Simulation summary

MoV₃Si₂ (space group Fmm2, no. 42) was studied in r2SCAN+SOC, where its formation enthalpy equals -0.4 eV atom⁻¹.
MoWTa₂P₄ (space group Pmm2, no. 25) was studied in MACE-MPA-0 (machine-learned potential), where its formation enthalpy equals -0.7 eV atom⁻¹.
Within SG4, Cu₄LaBa (space group P6/mmm, no. 191) is found to have a formation enthalpy of -0.1 eV atom⁻¹.
SnCu₂Cl₆ (space group R3̄, no. 148) was studied in r2SCAN+D3(BJ), where its formation enthalpy equals -0.9 eV atom⁻¹.
Al₄Ga₂P₃Sb₃ (space group P4̄m2, no. 115) was studied in PET-MAD-S 1.6+D3(BJ) (machine-learned potential), where its formation enthalpy equals -0.4 eV atom⁻¹.
Within DFT (PBEsol), Zn2GeO4 (space group Cmc21) is found to have a formation enthalpy of -1.5 eV atom⁻¹.
Within PET-MAD-S 1.6 (machine-learned potential), BaSiSe₃ (space group C2/m, no. 12) is found to have a formation enthalpy of -1.3 eV atom⁻¹.
Within hybrid DFT (HSE06), Ni₂Lu₂GeSi (space group P6̄m2, no. 187) (remark: doubtful: it includes the strain energy of another functional's geometry) is found to have a formation enthalpy of -0.8 eV atom⁻¹.
Ga₂AgNaS₄ (space group I4̄, no. 82) was studied in hybrid DFT (HSE06), where its formation enthalpy equals -0.9 eV atom⁻¹.
Zn₂K₃CsSe₄ (space group Cm, no. 8) was studied in hybrid DFT (HSE06) (remark: doubtful: it includes the strain energy of another functional's geometry), where its formation enthalpy equals -1.2 eV atom⁻¹.
Ca₅Sb₂OTe (space group P4/mmm, no. 123) was studied in DFT (PBEsol), where its formation enthalpy equals -1.7 eV atom⁻¹.
NiBa₃O₄ (space group I4/mmm, no. 139) was studied in hybrid DFT (HSE06), where its formation enthalpy equals -2.2 eV atom⁻¹.